Calculated properties

[rev-vdW-DF2] ordered Sn0.5Ge0.5SSe (space group Cm), free-standing 2D crystal, 2L (remark: doubtful: the gap is so narrow that the bands may be inverted): hole mass (harmonic mean over directions) = 0.525 m_e
[HSE12] Mo3Si5C8 (space group R3m): density of states within about 0.4 eV of the Fermi level = 0.193 states/eV per atom
[r²SCAN+SOC] Y2Pd6Sb3 (space group P-62m), (10-10) surface, t_film = 6.6 Å: computed band gap = 0.00 eV
[HSE12] KBr3 (space group P-1), (1 1 0) surface, t_film = 10.9 Å: computed smallest direct gap = 3.090 eV
[r²SCAN+rVV10] HfNb2Cr2N5 (space group R3m), molybdenum substituting for chromium (Mo_Cr) (site 1 of 2), substituted fraction x = 1/8 (remark: doubtful: the cells may differ in a second way, such as a distortion that only some of them made, so their differences needn't come from the stated change): density of states within about 0.4 eV of the Fermi level = 0.312 states/eV per atom, spin polarisation near the Fermi level = -4.51 %, net spin moment of the cell = 15.54 μB
[LDA] Ca4MgSn3 (space group C2/c), neutral nitrogen at an interstitial site (N_i), calculated in a cell of 32 atoms: density of states within about 0.4 eV of the Fermi level = 0.546 states/eV per atom
[r2SCAN] Rh4InSe8 (space group F-43m), (001) surface, 10.5 Å film: density of states within about 0.2 eV of the Fermi level = 0.510 states/eV per atom
[PET-OMat-S (machine-learned potential)] Sc5Ge3 (space group P6_3/mcm), ruthenium substituting for germanium (Ru_Ge), substituted fraction x = 1/12: substitution energy = 1.42 eV
[r2SCAN] CuInAl4O8 (space group F-43m), neutral antisite copper on the aluminum sublattice (Cu_Al), calculated in a cell of 56 atoms: mean outward shift of the defect site's first shell of neighbours = 0.180 Å, largest shift of a host atom = 0.210 Å
[HSE06] Ca2CdSbBi (space group Cmc21), neutral Cd vacancy, 30-atom cell, from the pure elements (remark: doubtful: it includes the strain energy of another functional's geometry): formation energy = 1.72 eV
[PBEsol] V2MnNi3Ga2 (space group Pn-3m): density of states within about 0.4 eV of the Fermi level = 0.937 states/eV per atom, energy of mixing from VMn2Ga and VNi2Ga in the Fm-3m structure = 1.199 meV/atom
[r²SCAN+SOC] Nb6MnRh (space group Pm-3), iridium substituting for rhodium (Ir_Rh), substituted fraction x = 1/4: density of states within about 0.4 eV of the Fermi level = 0.821 states/eV per atom
[PBE0-1/3] Al2Se3 (space group Cm): computed band gap = 3.71 eV [lab value: Al2Se3 (defect wurtzite, P63mc): band gap 3.1 eV (300 K)]
[SevenNet-0 (machine-learned potential)] Mg7ReP4N12 (space group P1), middle pair: interaction energy of the pair (negative for attraction) = -1.808 eV
[LDA] PtPd2Ag6 (space group C2/m), (1 0 0) surface, t_film = 16.9 Å: density of states within about 0.2 eV of the Fermi level = 0.321 states/eV per atom
[PET-OMAD-S+D3(BJ) (machine-learned potential)] InGaS2Se (space group Cmc2_1), free-standing 2D crystal, 3L: cleavage energy = 0.51 J/m2